Simulation summary

With r2SCAN, we obtain for YNi4Sn [Cmmm] (on the lattice of YNi4Ge) a lowest optical phonon at the zone centre (negative if imaginary) of 86.78 cm⁻¹.